DFT results

FeRuTa2 [Fm-3m] was studied in r2SCAN meta-GGA, where its magnetisation μ0M equals 0.32 T and its spin polarisation P(EF) equals 50 %.
Within r2SCAN meta-GGA, As2Ta [C2/m] is found to have an orbital-resolved DOS at EF for Ta 5d (eV⁻¹ per Ta atom) of 0.11, an orbital-resolved DOS at EF for As 4s (eV⁻¹ per As atom) of 0.003 and an orbital-resolved DOS at EF for As 4p (eV⁻¹ per As atom) of 0.039.